At the OFR2 level, IrRuZnGa (#216) (-2% biaxial strain in the (110) plane) shows an electronic density of states near the Fermi level (within about 0.2 eV) of 0.903 states/eV per atom and an average electron speed at the Fermi level of 4.426 10⁵ m/s.
According to HSE, CoIrPt4Al8 (#12) (-1.6% biaxial strain in the (010) plane) has a mean atomic volume of 14.5 Å^3/atom.
According to r²SCAN, LaAgSeSO8 (#156) has a lattice parameter a of 5.356 Å, a c of 7.612 Å, a crystallographic density D_x of 4.266 g/cm3 and a mean distance to the closest neighbouring atom of 1.717 Å.
According to HSE, RbAg2TlSe2 (#164) (P-3m1 order with 25% unlike pairs) has a mean atomic volume of 28.6 Å^3/atom.
According to SCAN, PbZrPI (#160) has a computed band gap of 0.00 eV.
At the BEEF-vdW level, Al2TeS4 (C2/m) shows a mean atomic volume of 26.0 Å^3/atom.
According to SevenNet-0 (machine-learned potential), YScNb2Si2 (#46) has a mean atomic volume of 19.7 Å^3/atom.
At the r²SCAN level, Ba2YInAg2S2Se4 (#12) (-0.75% uniaxial strain along [100]) shows a directionally averaged hole effective mass (harmonic mean) of 0.477 m0, an E_strain of 0.252 meV/atom and a uniaxial stress (tension positive) of -0.423 GPa.
According to DFT-LDA, FePdSb (#129) (spins parallel) has a mean atomic volume of 15.6 Å^3/atom.
At the MS2 level, ZrSeTe (#186) shows an electronic density of states near the Fermi level (within about 0.2 eV) of 0.184 states/eV per atom.
According to HSE, Zr4TiZn5 (P4/mmm) has a computed band gap of 0.00 eV.
According to r²SCAN, Ni5CuSb2 (R3m) (R3m order with 25% unlike pairs) has a mean atomic volume of 13.6 Å^3/atom.
According to r²SCAN, CaMgGe (#189) (+1.6% uniaxial strain along [0001]) has a mean transverse strain ε_trans of -0.283 %.
At the GGA-PBEsol level, Hf3FeRh2 (P4/mmm) (+1.2% biaxial strain in the (001) plane) (remark: doubtful) shows an E_strain of 0.379 meV/atom.
At the r²SCAN+SOC level, NbMoCu2Al4 (#21) shows an E_form of -0.18 eV atom⁻¹.
At the r²SCAN level, BaAl4 (#139) (-0.75% biaxial strain in the (001) plane) shows a lattice parameter a of 4.525 Å, a c of 11.38 Å, a crystallographic density D_x of 3.495 g/cm3, a mean distance to the closest neighbouring atom of 2.862 Å, a shortest Ba–neighbor distance in the first coordination shell of 3.475 Å and a longest Ba bond length in the first coordination shell of 3.635 Å. When unstrained BaAl4 (I4/mmm) is measured, the density is 3.54 g/cm³ (X-ray density). When unstrained BaAl4 (body-centred tetragonal, I4/mmm) is measured, a = 4.54, c = 11.16 Å.